RhSi (Pnma), Fe on Si's site, rich limits set by the pure elements or spontaneous vacancies, ignoring other compounds; RPBE on r2SCAN geometries (remark: not checked against measurements); solution energy of Fe under Rh-rich conditions, relative to bulk Fe 0.99 eV; solution energy of Fe under Si-rich conditions, relative to bulk Fe 2.57 eV
TiSi2 (Cmcm), S trapped at a vacancy of Ti, S next to 8 Si, including the vacancy's formation, S taken from S2 gas, removed Ti referred to the pure element; PBEsol on rescaled r2SCAN geometries (remark: not checked against measurements); E$_{sol}$ (no ZPE) 3.58 eV; solution energy including r2SCAN zero-point energy 3.60 eV
Ni$_{2}$Al$_{3}$ (P$\bar{3}$m1, trigonal), Sc on the Al site, lowest-energy inequivalent site; RPBE on r2SCAN geometries (remark: not checked against measurements); solution energy of Sc relative to bulk Sc and bulk Al 0.66 eV
TiAl$_{3}$ (I4/mmm, tetragonal), Br bound to the Ti vacancy, Br coordination: 3 Ti + 9 Al, one Al shifted from Al site to Ti site, includes vacancy creation, reference states: gaseous Br$_{2}$ for Br, pure element for removed Ti; PBEsol on rescaled r2SCAN geometries (remark: not checked against measurements); E$_{sol}$ (no ZPE) 3.12 eV; solution energy including r2SCAN zero-point energy 3.14 eV
Ta$_{2}$C (P$\bar{3}$m1, trigonal), interstitial Pd atom; optB86b-vdW on r2SCAN geometries (remark: not checked against measurements); E$_{sol}$(Pd) vs. bulk Pd 5.44 eV
IrSi (Pnma), Li on Ir's site, rich limits set by the pure elements or spontaneous vacancies, ignoring other compounds; PBEsol on r2SCAN geometries (remark: not checked against measurements); solution energy of Li under Ir-rich conditions, relative to bulk Li 0.52 eV; solution energy of Li under Si-rich conditions, relative to bulk Li -0.94 eV
MoP (P-6m2), interstitial Be; r2SCAN (remark: not checked against measurements); E$_{sol}$(Be) vs. bulk Be 1.25 eV
IrO$_{2}$ (P4$_{2}$/mnm, tetragonal), I bound to the Ir vacancy, I neighboring 6 O, incl. Ir vacancy formation, μ_I from I2(g), μ_Ir from pure Ir; PBEsol on rescaled r2SCAN geometries (remark: not checked against measurements); E$_{sol}$ (no ZPE) 3.23 eV; solution energy including r2SCAN zero-point energy 3.26 eV
Nb$_{4}$N$_{3}$ (I4/mmm, tetragonal), Cd on the N site, most favorable crystallographically distinct site, rich conditions limited only by the pure elements or spontaneous vacancies, no other intermetallics or compounds included; r2SCAN (remark: not checked against measurements); solution energy of Cd under Nb-rich conditions, relative to bulk Cd 7.08 eV; solution energy of Cd under N-rich conditions, relative to bulk Cd 9.25 eV
extra Ir atom in amorphous sp²-bonded BN, charge +1, Fermi level at the gap centre, ⟨lowest-energy site⟩ averaged over the simulation cells; r2SCAN (remark: not checked against measurements; the glass is a bond-switching model; the guest binds to a flaw of the glass in some cells; the glass settled further in some cells); solution energy with bulk iridium as the reference state 3.03 eV; solution energy with a gas-phase Ir atom as reference -4.08 eV
Ni2Si (Pnma), interstitial Sb; PBEsol on r2SCAN geometries (remark: not checked against measurements; it pushes an atom of Si off its site); E$_{sol}$(Sb) vs. bulk Sb 5.43 eV
TaN (P-62m), Ir on N's site, rich limits set by the pure elements or spontaneous vacancies, ignoring other compounds; PBEsol on r2SCAN geometries (remark: not checked against measurements; may not be converged with the cell's size); solution energy of Ir under Ta-rich conditions, relative to bulk Ir 5.56 eV; solution energy of Ir under N-rich conditions, relative to bulk Ir 8.24 eV
Ti$_{3}$SiC$_{2}$ (P6$_{3}$/mmc, hexagonal), K on the Si site; optB86b-vdW on r2SCAN geometries (remark: not checked against measurements); solution energy of K relative to bulk K and bulk Si 4.45 eV
Ta (Im$\bar{3}$m, cubic), bound vacancy–bromine pair, vacancy creation plus Br insertion beside 11 Ta, HBr dissociating to supply Br and give off H$_{2}$; PBEsol on rescaled r2SCAN geometries (remark: not checked against measurements); E$_{sol}$ (no ZPE) 2.39 eV; solution energy including r2SCAN zero-point energy 2.37 eV
MoC (P$\bar{6}$m2, hexagonal), La on the Mo site; r2SCAN (remark: not checked against measurements); solution energy of La relative to bulk La and bulk Mo 6.13 eV
amorphous As2Se3, one H2O molecule, at one cell's lowest site, centred 2.77 Å from the nearest atom of the undisturbed glass, closest contact H to Se 2.38 Å; r2SCAN on r2SCAN+rVV10 geometries (remark: not checked against measurements; a learned potential made the glass); solution energy E$_{sol}$ (gas-phase reference, negative = bound) -0.39 eV